DFT results

Calculations on a molybdenum adatom on copper (111) with r²SCAN+rVV10 yield a nearest-neighbor Cu distance at the saddle point of the minimum-barrier hop of 2.53 Å, an elevation above the unadsorbed surface's outermost atom at the activated state of the easiest hop of 2.08 Å, a q_Bader at the saddle point of the easiest hop of 0.40 e and an adatom spin moment magnitude (Hirshfeld) at the lowest-barrier hopping saddle point of 4.28 Bohr magnetons.